GaAs (gallium monoarsenide) [No. 216], phosphorus on the arsenic sublattice at the Ga-core 30° Shockley partial dislocation, Burgers vector 1/6⟨112⟩, line along ⟨110⟩, glide plane (111), core structure: glide set, with its core atoms paired along the line, one defect per 16.0 Å of line by DFT (r2SCAN) => distance between phosphorus and its closest atom in the bulk, charge 0 2.39 angstrom, Lowdin charge of P, bulk defect in charge state 0 -0.07 e, bulk defect relaxation volume (q = 0) -5.4 Å³
C2H6 on pristine hexagonal wurtzite ZnO(10-10), molecular adsorption, coverage 0.75 nm⁻² by RPBE-D3//r2SCAN+rVV10 => adsorption energy, defined as E(adsorbate/surface) − E(surface) − E(free adsorbate) -0.45 eV
amorphous InGaO_x (In/Ga = 2/1), O atom (bonded to 2 In and 1 Ga; to 3 In without the defect; 2.40 Å from the defect) at interstitial H (charge -1; as H on metal; nearest metals In at 1.8 Å, In at 2.0 Å, Ga at 2.7 Å, In at 3.5 Å and In at 3.6 Å) by HSE06 on r2SCAN geometries (remark: such values missed their lab check; a learned potential made the glass; usually not the lowest form at this charge; includes a lasting rearrangement of the glass) => ¹⁷O QCC (C_Q) 6.15 MHz
WN (tungsten mononitride) [No. 221], niobium dopant on a tungsten site (NbW), chemical-potential range limited by precipitation of the pure elements or by vacancies forming spontaneously, without other compounds as competing phases by PBEsol on r2SCAN geometries (remark: not checked against measurements) => heat of solution of bulk niobium at the W-rich limit -0.79 eV, heat of solution of bulk niobium at the N-rich limit -1.88 eV
4H-carborundum [No. 186], titanium dopant on a silicon site neighboring a nitrogen dopant on a carbon site (TiSi–NC), 4H polytype, charge 0, spin 1/2, on the hexagonal site of C and the quasi-cubic site of Si, about Cs symmetry, nucleus: C with 3 Si at 1.85 Å and 1 Ti at 2.13 Å, 2.13 Å from the atom with the most spin by hybrid DFT (HSE06) => A_iso(¹³C) -15.4 MHz, axial component b of the carbon-13 hyperfine tensor (A∥ = a + 2b) -0.87 MHz, N↑ − N↓ in the atom's Voronoi cell 0.014 electrons, s contribution to the site's PAW-sphere spin magnetisation -0.002 electrons, site-projected net spin of p character (PAW sphere) -0.008 electrons
amorphous InGaO_x (In/Ga = 1/5), O atom (bonded to 3 Ga; 3.25 Å from the defect) at an O vacancy with one H 2.9 Å away (charge -1; as H on metal; the missing O was bonded to 4 Ga; the metals nearest to the vacant site are Ga at 1.4 Å, Ga at 1.5 Å, Ga at 2.4 Å, Ga at 3.5 Å and Ga at 3.8 Å) by DFT (r2SCAN) (remark: not checked against measurements; a learned potential made the glass; metals trap two of the electrons, and in HSE06 such forms are almost never as stable as charge +1; without the cell's charged background, about 0.2 eV higher per unit of positive charge; with the core hole its sign may differ) => O 1s binding energy shift in the initial-state approximation, relative to the O mean in the pristine film 0.35 eV, initial-state O 1s core-level shift (CLS) from the same atom's binding energy in the pristine structure -0.39 eV
AlCl2F adsorbed on Al-terminated D023-ZrAl3(110) by rev-vdW-DF2 => ZPE change on adsorption 0.01 eV, net Bader charge of the adsorbate -1.28 e, ΔWF on adsorption, 1.47 nm² per adsorbate 0.33 eV, largest harmonic frequency of the adsorbed species 473 cm-1
single H₂O (molecular or dissociated into 2 OH) in a-InZnO (In:Zn = 2:1), mean across sites adjacent to voids by DFT (r2SCAN) (remark: a learned potential made the glass; not checked against measurements, and a related check on crystals missed) => energy difference ΔE (two hydroxyls minus intact molecule) -0.61 eV
acidic Hf–N hydrolysis of Hf(OH)3-NHHf(OH)3 (oxidized Hf nitride surface cluster) with H3O⁺(aq), 1 M etchant, +3 explicit H2O, hydrolytic cleavage by ωB97M-V/SMD//B3LYP-D4 (remark: this method missed its lab check; includes the metal's uptake of water; the metal may hold too few waters; forms with a further bridge, which can be much lower, were left out) => ΔG of the reactant complex vs. separated reactants (25 °C) -197.4 kJ mol⁻¹
fluorinated monoclinic ZrO2(001), with 7.5 bridging F per nm², etch step HBr(g) → Br (on 1 Zr) + H (on 1 O) (HBr splitting its H-Br bond, starting over Zr and O), 1.07 nm² cell by RPBE//r2SCAN+rVV10 (remark: not checked against measurements) => E_rxn (product minus isolated reactants) -0.47 eV
TiN(100) (clean surface), surface Ti atom (bonded to 5 N, and to Br of the adsorbate; 0.1 Å below the adsorbate-free surface's top heavy atom; one of 3 alike) beside reacted SiBr4 (split into Br3Si (on Ti) and Br (on Ti)), at a coverage of 0.86/nm² by r2SCAN ΔSCF on r2SCAN+rVV10 geometries (remark: its lab check passed, but had no case like this; its calibration, in a metal, may not carry over; other products may be lower) => Ti 2p3/2 BE (vs. E_F, one-point calibration to experiment) 454.96 eV
W [Im-3m], randomly placed Sn atoms on W sites, 6.0 per 100 lattice sites, atoms at rest, averaged over directions by PBEsol + Kubo-Greenwood (remark: spin-orbit coupling, which is left out, would probably raise it) => ρ_res 73.0 uOhm cm, concentration-normalised residual resistivity of the defects 12 μΩ cm per % of sites
Si2H6* → SiH3SiH2* + H* on Ni/Si-terminated NiSi(111) with 1.3 iPr-amd per nm², 1.54 nm² cell, iPr-amd: N,N'-diisopropylacetamidinate by rev-vdW-DF2 (remark: not checked against measurements; an adsorbed state may be short-lived) => Δ_rE for separately adsorbed species -1.29 eV
amorphous In-Ga-Zn oxide (In:Ga:Zn = 2:1:2), In atom (with a share of the trapped electrons; neighbours O at 2.14, 2.15, 2.20 and 2.34 Å; nearest metal Ga at 2.69 Å; 1.87 Å from the defect) at an O vacancy with one H 3.2 Å away (charge -1; as H on metal; the missing O was bonded to 1 In, 1 Ga and 2 Zn; the metals nearest to the vacant site are Ga at 1.5 Å, In at 1.9 Å, Zn at 2.2 Å, In at 3.0 Å and In at 3.6 Å) by r2SCAN ΔSCF (remark: not checked against measurements; a learned potential made the glass; metals trap two of the electrons, and in HSE06 such forms are almost never as stable as charge +1; without the cell's charged background, about 0.2 eV higher per unit of positive charge) => In 3d binding energy relative to the average for indium in the defect-free film -0.22 eV
atomic H adsorbed on Al/Cu-terminated θ-CuAl2(101) by optB88-vdW//rev-vdW-DF2 (remark: the same calculation in rev-vdW-DF2 missed its lab check) => formation energy with H2(g) as the reference state -0.23 eV
8-formula-unit CaTiO3 perovskite supercell with 1 Sr substituted for Ca and 1 Zr for Ti, one SQS supercell relaxed to zero stress, P1 symmetry, a_pc ≤ b_pc ≤ c_pc, monodomain, fixed-strain response at T = 0 K by DFT (PBEsol) (remark: the same calculation in r2SCAN+rVV10 missed its lab check; the perovskite cell's tilts and polarity may come from its cation order; the cell is polar, so this may be a frozen ferroelectric's response; r2SCAN+rVV10 overestimates undoped CaTiO3's permittivity) => average static dielectric constant 135, total (electronic + ionic) dielectric constant along a 164, static relative permittivity along the b axis 137, static relative permittivity along the c axis 105